First-principles data

Q: What does r2SCAN+U give for Ba8Y4CuW3O24 (I4/mmm)?
A: The ΔE_f is -3.08 eV atom⁻¹.

Q: What does r2SCAN give for MgZn2Ga3 (R-3m)?
A: The ΔE_f is 0.01 eV atom⁻¹.

Task: estimate the r2SCAN result for Li4Be3(AsO4)3Cl (P-43n).
Answer: shear modulus 39.1 GPa, Young's modulus (Y) 98.0 GPa, Poisson coefficient 0.25, ρ_calc 3.03 g/cm^3, bulk modulus under hydrostatic loading 66.2 GPa and A_U 0.35

Task: estimate the r2SCAN result for NiIr3 (P4/mmm).
Answer: elastic modulus c11 615 GPa, elastic modulus c12 162 GPa, elastic modulus c13 233 GPa, elastic modulus c33 441 GPa, elastic modulus c44 240 GPa and elastic modulus c66 176 GPa